Calculated properties

amorphous InGaZnO_x (In/Ga/Zn molar ratio 1/3/2), O atom (bonded to 1 Ga and 2 Zn at 1.92 to 2.06 Å), defect-free, quenched sample 7 / r2SCAN with semicore states (remark: such values missed their lab check; a learned potential made the glass) / ¹⁷O quadrupole coupling constant (C_Q): 3.56 MHz
NH3 adsorbed on Si-terminated ZrSi2(021) (axes c < a < b) / r2SCAN+rVV10//rev-vdW-DF2 (remark: the same calculation in rev-vdW-DF2 missed its lab check on binding energies) / adsorption free energy in the harmonic approximation at 200 °C and 10 Pa: 0.16 eV / adsorption free energy in the harmonic approximation at 300 °C and 10 Pa: 0.39 eV / adsorption free energy in the harmonic approximation at 400 °C and 10 Pa: 0.61 eV
C40 VSi2(0001) / 7 atomic planes of N-terminated rock-salt TiN(111) / C40 VSi2(0001) junction, listed from the bottom up, matched at 3:7:3 surface cells, strained by up to 0.6%, each crystal's close-packed rows turned from the last one's by 18° then 18° / r2SCAN meta-GGA (remark: an idealized interface; a lower structure may exist) / areal net Bader charge density of the lower VSi2 slab: 15.4 e/nm² / Bader charge per area on the TiN (positive = electron deficit): -29.6 e/nm² / net Bader charge per unit area on the top VSi2: 14.2 e/nm²
Hf(NEt2)4 adsorbed on α-cristobalite SiO2(101) with 2.4 OSiMe3 and 2.4 OH per nm², coverage 0.61 per nm², intact / r2SCAN+rVV10 (remark: not checked against measurements; one of several forms of this termination) / ΔE_ads (negative means binding): -0.91 eV
amorphous HfO2 on an amorphous Al2O3 substrate, Hf atom (bonded to 6 O at 1.99 to 2.71 Å; 3.6 Å from the defect's centre; 0.7 Å into the amorphous HfO2 from the interface) at an O vacancy (charge +2; 4.1 Å into the amorphous HfO2 from the interface) in a stack / HSE06 ΔSCF (remark: atoms' shifts narrowly missed their lab check; one small model of the interface; the frozen core made Hf's shifts 21% too large in test molecules) / core-level shift (CLS) of Hf 4f from its mean binding energy inside the pristine (defect-free) amorphous HfO2: 0.95 eV
reaction Me-amd* → CH3NC(CH3)NCH2* + H* on Ir(111), Me-amd: N,N'-dimethylacetamidinate / rev-vdW-DF2 (remark: this method missed its lab check) / activation energy from the adsorbed reactant: 0.68 eV
(Ca, Hf)-codoped w-AlN with Ca on 16.7% and Hf on 16.7% of cation sites, (0001) film at -3% biaxial strain, one quasi-random Al32Ca8Hf8N48 cell, single domain / r2SCAN meta-GGA (remark: not checked against measurements) / elastic stiffness C11: 291 GPa / elastic stiffness C12: 143 GPa / elastic stiffness C13: 122 GPa / elastic stiffness C33: 288 GPa / elastic stiffness C44: 63 GPa
Si3Ge (P-4m2) with As on 6.25% of the Ge sites (7.5×10²⁰ cm⁻³), ordered alloy, periodic array of neutral dopants, at the undoped r2SCAN lattice, no spin-orbit coupling / LAK on r2SCAN geometries (remark: not checked against measurements) / electron–dopant coupling strength (RMS matrix element × cell volume, Δk = 0.57 Å⁻¹, 0.21 eV from the CB edge): 23 eV Å³